Computed values

## CoPdGe (space group P4/nmm), (100) surface, 8.9 Å film
DFT-PBEsol results
magnetization M: 0.25 Bohr magnetons per atom

## TiCr2Mo3N6 (space group P-31m)
DFT-PBE results
magnetization M: 0.18 Bohr magnetons per atom